Calculated properties

* Si dangling bond (backed by two O and one Si) with added CH3 near the interface of SiO2 on Si0.75Ge0.25(110) strained to Si, depth in a-SiO2 = 1.4 Å, relative to interface 1: r²SCAN (remark: one site in one model; the site was built around H, so may be tight; a lower structure may be missing; not checked against measurements) Eb (positive if bound) relative to an isolated CH3 radical at fixed charge 0 3.19 eV, CH3 removal energy to a free CH3 radical with EF at the Si0.75Ge0.25 valence-band maximum 3.14 eV, passivation energy relative to a free CH3 radical (positive for binding), mid-gap Fermi level in Si0.75Ge0.25 3.19 eV, binding energy of CH3 (positive for bound) referenced to the free CH3 radical, EF at the conduction-band minimum of Si0.75Ge0.25 3.19 eV
* Si dangling bond backed by Si_2O, with added CH3, in the interface region of HfO2 on a Si(001) substrate, interface 1 (HfO2 on the upper Si(001) face), 0.5 Å into the Si: HSE (remark: one site in one model; the site was built around H, so may be tight; a lower structure may be missing; not checked against measurements) Eb (positive if bound) relative to an isolated CH3 radical at fixed charge 0 2.80 eV, binding energy (positive if bound) relative to a free CH3 radical, Fermi level at the VBM of Si 2.51 eV, ΔEb (positive if bound) vs. free •CH3, EF = (E_VBM + E_CBM)/2 of Si 2.80 eV, passivation energy relative to a free CH3 radical (positive for binding), EF at the conduction-band edge of Si 2.70 eV
* O dangling bond (backed by one Si) with added CH3 near the interface of SiO2 on Si(001) (model 2), depth in a-SiO2 = 3.8 Å, relative to interface 2: HSE (remark: one site in one model; its depth differs with its charge; the site was built around H, so may be tight; a lower structure may be missing; not checked against measurements) binding energy (positive if bound) relative to a free CH3 radical, Fermi level at the VBM of Si 3.05 eV, ΔEb (positive if bound) vs. free •CH3, EF = (E_VBM + E_CBM)/2 of Si 2.49 eV, passivation energy relative to a free CH3 radical (positive for binding), EF at the conduction-band edge of Si 1.93 eV